Computed values

Crystal & Space group & Case & Theory & Remark & Result \\
\hline
Ca$_{3}$SnTe$_{4}$ & P4/mmm & electron transport & HSE06 + spin-orbit coupling & - & Seebeck coefficient (1e+18 cm⁻³ doping, 600 K) -486 uV/K; Seebeck coefficient (1e+19 cm⁻³ doping, 600 K) -292 uV/K; Seebeck coefficient (1e+20 cm⁻³ doping, 600 K) -138 uV/K \\
KSc$_{2}$F$_{7}$ & Cmmm & holes & HSE06 + spin-orbit coupling & The holes are so heavy that they may hop rather than move in bands, which the calculation assumes & Seebeck coefficient (1e+18 cm⁻³ doping, 600 K) 883 uV/K; Seebeck coefficient (1e+19 cm⁻³ doping, 600 K) 684 uV/K; Seebeck coefficient (1e+20 cm⁻³ doping, 600 K) 486 uV/K; Seebeck coefficient (1e+21 cm⁻³ doping, 600 K) 289 uV/K \\
hexagonal gallium(II) telluride & P6$_{3}$/mmc & electron transport & HSE06 + spin-orbit coupling & - & Seebeck coefficient (1e+18 cm⁻³ doping, 600 K) -518 uV/K; Seebeck coefficient (1e+19 cm⁻³ doping, 600 K) -323 uV/K; Seebeck coefficient (1e+20 cm⁻³ doping, 600 K) -144 uV/K \\
SrGa$_{2}$Se$_{2}$S$_{2}$ & Cccm & electron transport & HSE06 + spin-orbit coupling & - & Seebeck coefficient (1e+18 cm⁻³ doping, 600 K) -504 uV/K; Seebeck coefficient (1e+19 cm⁻³ doping, 600 K) -312 uV/K; Seebeck coefficient (1e+20 cm⁻³ doping, 600 K) -158 uV/K; Seebeck coefficient (1e+21 cm⁻³ doping, 600 K) -60 uV/K \\